| formula | space group | case | method | result |
|---|---|---|---|---|
| Ca3WO6 | R-3 | temperature: 300 | r²SCAN+U | lattice thermal conductivity along c at 300 K by the Boltzmann equation in r2SCAN+U 6.26 W/(m K) |
| LiW2O6 | P4_2/mnm | - | r²SCAN | density 7.80 g/cm³; energy above competing phases 46 meV/atom; cohesive energy 6.13 eV/atom; states at Fermi level 0.30 per eV per atom |